Calculations on BaLa2Mn3O9 (space group P-3c1) with HSE06 yield a largest absolute integrated magnetization in any Mn atomic sphere of 3.34 μ_B.
Calculations on Sb₄O₅F₂ (space group P2₁/c, monoclinic) with r2SCAN+rVV10 yield a conduction-band mass along the layers of 2.4 mₑ, an electron effective mass mn* (density of states) of 5.9 mₑ, an electron effective density of states (Nc) at 300 K of 3.6e+20 per cm³, an energy separation between the two lowest conduction bands of 0.00 eV, a hole effective mass of 0.77 mₑ and a hole mass mh along the layers of 1.0 mₑ.
With r2SCAN, we obtain for Cu6Zn5In (space group Cmmm) a NN Cu–Zn separation of 2.49 Å and a NN Cu–In separation of 2.65 Å.
With r2SCAN, we obtain for Ir₃PdGe₄ (space group Pm, monoclinic) a V/N of 15.7 Å^3/atom.
With r2SCAN, we obtain for LaScTiIr₂ (space group I4̄m2, tetragonal) an ε2 at 0.5 eV excluding the intraband (Drude) term of 88, an ε2 at 0.75 eV excluding the intraband (Drude) term of 43, an ε2 at 1 eV excluding the intraband (Drude) term of 29, an ε2 at 1.25 eV excluding the intraband (Drude) term of 23, an ε2 at 1.5 eV excluding the intraband (Drude) term of 26 and an ε2 at 2 eV excluding the intraband (Drude) term of 16.
Calculations on Sr₂CaMoO₆ (space group P2₁/c, monoclinic) with r2SCAN yield a principal component of the electric field gradient at the strontium site of -4.39 ×10²¹ V/m², an EFG asymmetry (Sr) of 0.17, a modulus of the strontium nuclear quadrupole coupling e²Qq/h of 32.4 MHz, a highest nuclear quadrupole resonance frequency of strontium of 5.38 MHz, a principal component of the electric field gradient at the calcium site of 0.54 ×10²¹ V/m² and an EFG asymmetry (Ca) of 0.71.
Calculations on Y₂AuZn₁₆ (space group R3m, rhombohedral) with r2SCAN yield a density of states at the Fermi energy of 0.26 per eV per atom.
With r2SCAN+rVV10, we obtain for Pa₂Br₈Cl (space group C2/m, monoclinic) a centroid of the occupied Cl 3p PDOS (E_VBM = 0) of -4.18 eV.
Calculations on ZnAl2Cl8 (space group C2/m) with r2SCAN+rVV10 yield a principal component of the electric field gradient at the zinc site of 2.99 ×10²¹ V/m², an EFG asymmetry (Zn) of 0.25, a modulus of the zinc nuclear quadrupole coupling e²Qq/h of 8.83 MHz, a highest nuclear quadrupole resonance frequency of zinc of 2.62 MHz, a principal component of the electric field gradient at the aluminum site of -1.78 ×10²¹ V/m² and an EFG asymmetry (Al) of 0.64.
With r2SCAN, we obtain for HoFeC₂ (space group Amm2, orthorhombic) (remark: metallic, and in good metals electrons carry most of the heat) a Pugh's ductility index (B/G) of 1.68, a vl of 5.87 km/s, a transverse speed of sound of 3.39 km/s, a Debye velocity of 3.76 km/s, a T_Debye of 488 K and a minimum lattice contribution to the thermal conductivity of 1.3 W/(m·K).
Calculations on C₂₂H₂₀N₄O₆ (space group P1̄, triclinic) with r2SCAN+rVV10 yield a C 2p orbital occupancy per atom of 2.7, a centroid of the occupied C 2p PDOS (E_VBM = 0) of -4.83 eV, a H 1s orbital occupancy per atom of 0.6, a centroid of the occupied H 1s PDOS (E_VBM = 0) of -5.60 eV, an O 2p orbital occupancy per atom of 4.7 and a centroid of the occupied O 2p PDOS (E_VBM = 0) of -3.05 eV.
Calculations on SrCu2Al3 (space group P6/mmm) with r2SCAN (remark: metallic, and in good metals electrons carry most of the heat) yield an electronic thermal conductivity κe at 300 K estimated using the Wiedemann-Franz law of 73 W/(m·K), a Pugh's ductility index (B/G) of 1.34, a vl of 6.02 km/s, a transverse speed of sound of 3.68 km/s, a Debye velocity of 4.06 km/s, a T_Debye of 462 K and a minimum lattice contribution to the thermal conductivity of 1.1 W/(m·K).
Calculations on KTl2InF6 (space group I4/m) with r2SCAN yield an E_hull of 0.0 meV per atom, an energy of cohesion of 3.80 eV per atom, a crystal density of 6.09 g/cm^3 and a formation enthalpy with spin-orbit coupling of -2.494 eV per atom.
With r2SCAN, we obtain for AuSn (space group P21/m) an optical absorption per unit volume of a small spherical particle in water between 400 and 700 nm of 10 μm²/μm³ and an optical absorption per unit volume of a small spherical particle in water between 700 and 1350 nm of 1.9 μm²/μm³.
Calculations on GdCdTiSbO₇ (space group Imma, orthorhombic) with r2SCAN yield a Curie–Weiss θ of -5.0 K.
With r2SCAN, we obtain for La₄CuAg₃ (space group P4/mmm, tetragonal) a ΔEf of -0.22 eV per atom.
With r2SCAN shifted to the HSE06 gap, we obtain for SrCaZn₂As₃ (space group C2/m, monoclinic) a refractive index in the long-wavelength limit of 3.26, an ion-clamped dielectric constant of 10.7, a n(589 nm) of 3.52, a zero-frequency electronic birefringence Δn(0) of 0.184, an optical anisotropy Δn (589 nm) of 0.141 and an optical absorption edge at 1 μm⁻¹ (direct transitions only) of 1.33 eV.
Calculations on LiCm₂OsO₆ (space group P2₁/c, monoclinic) with r2SCAN yield an O 2p orbital occupancy per atom of 4.9 and a centroid of the occupied O 2p PDOS (E_VBM = 0) of -3.73 eV.
Calculations on Cs2PtTeO6 (space group P-3m1) with HSE06 yield a calculated minimum direct energy gap of 4.80 eV, a calculated band gap including spin-orbit coupling of 4.40 eV and a calculated SOC-corrected minimum direct gap of 4.60 eV.
With r2SCAN shifted to the HSE06 gap, we obtain for Li₈CeSe₆ (space group R3̄, rhombohedral) an ordinary index no at 589 nm (E ⊥ c) of 2.56 and an index of refraction along c at a wavelength of 589 nm of 2.62.
Calculations on C₁₆H₁₈Cu₃N₂O₁₈P₄ (space group P1̄, triclinic) with r2SCAN+rVV10 yield a C44 of 26.2 GPa, a C55 of 24.6 GPa, a C66 of 25.8 GPa, a C14 of -1.1 GPa, a C15 of -6.9 GPa and a C16 of 6.5 GPa.
With r2SCAN, we obtain for Ni₇As₂Te (space group I4/mmm, tetragonal) a Ni 3d orbital occupancy per atom of 8.9, a normalized first moment of the occupied Ni 3d projected density of states about EF of -2.05 eV, an As 4s orbital occupancy per atom of 1.6, a normalized first moment of the occupied As 4s projected density of states about EF of -12.96 eV, an As 4p orbital occupancy per atom of 3.9 and a normalized first moment of the occupied As 4p projected density of states about EF of -5.37 eV.
Calculations on La₈SbP₃Te₄ (space group R3̄m, rhombohedral) with r2SCAN+rVV10 yield a C11 of 112 GPa, a C12 of 33.8 GPa, a C13 of 50.4 GPa, a C33 of 96.4 GPa, a C44 of 53.1 GPa and a C14 of -22.3 GPa.
With r2SCAN+rVV10, we obtain for K₂ErSbTe₄ (space group P2/m, monoclinic) a NN Er–Te separation of 3.06 Å, a NN Sb–Te separation of 3.08 Å and a NN K–Te separation of 3.48 Å.